DFT results

Task: estimate the DFT (r2SCAN) result for L21 AlNbCo₂.
Answer: density 7.56 g/cm³, energy above competing phases -123 meV/atom, cohesive energy 5.31 eV/atom and states at Fermi level 0.20 per eV per atom

Q: What does r2SCAN+U give for FeCo₂Li₃O₆ [No. 12]?
A: The density is 4.99 g/cm³ and the energy above competing phases is 76 meV/atom.

Experiment gives Ge4Sb2Te7 (R-3m) a density of 6.408 g/cm³ (trigonal, calculated from lattice parameters).
Q: What does r2SCAN+rVV10 give for rhombohedral GST-427?
A: The density is 6.34 g/cm³ and the cohesive energy is 3.09 eV/atom.

Q: What does DFT (r2SCAN) give for ZnAl4As4Se [R3m]?
A: The density is 4.01 g/cm³, the energy above competing phases is 4 meV/atom and the cohesive energy is 3.65 eV/atom.

Q: What does DFT (r2SCAN) give for BiTi₂Zr [No. 63]?
A: The density is 7.86 g/cm³, the energy above competing phases is -47 meV/atom, the cohesive energy is 4.65 eV/atom and the states at Fermi level is 0.53 per eV per atom.

Q: What does DFT (r2SCAN) give for Tm2Mn12InSn11 [P-6m2]?
A: The density is 7.92 g/cm³, the energy above competing phases is 4 meV/atom and the states at Fermi level is 0.56 per eV per atom.

Task: estimate the DFT (r2SCAN) result for AlNi₆Mn [No. 225].
Answer: density 8.15 g/cm³, energy above competing phases 16 meV/atom, cohesive energy 4.62 eV/atom and states at Fermi level 0.53 per eV per atom

Q: What does DFT (r2SCAN) give for rhodium monoboride (RhB) [No. 187]?
A: The density is 9.10 g/cm³, the energy above competing phases is 153 meV/atom, the cohesive energy is 6.10 eV/atom and the states at Fermi level is 0.35 per eV per atom.

Q: What does DFT (r2SCAN) give for Ni₁₇Zr₂ [No. 166]?
A: The density is 8.79 g/cm³, the energy above competing phases is 44 meV/atom, the cohesive energy is 4.91 eV/atom and the states at Fermi level is 1.014 per eV per atom.

Q: What does DFT (r2SCAN) give for CdBaOSe [No. 63]?
A: The density is 6.16 g/cm³, the energy above competing phases is 91 meV/atom and the cohesive energy is 3.91 eV/atom.

Q: What does DFT (r2SCAN) give for Sn₄Ga₂Mn₆Zr [No. 191]?
A: The density is 7.37 g/cm³, the energy above competing phases is 13 meV/atom, the cohesive energy is 3.56 eV/atom and the states at Fermi level is 0.46 per eV per atom.

Experimentally, Cu2ZnSiS4 (orthorhombic, Pmn21) has a density of 3.964 g/cm³ (calculated from X-ray cell).
Task: estimate the DFT (r2SCAN) result for wurtz-kesterite copper zinc silicon sulfide.
Answer: density 4.04 g/cm³, energy above competing phases -17 meV/atom and cohesive energy 3.90 eV/atom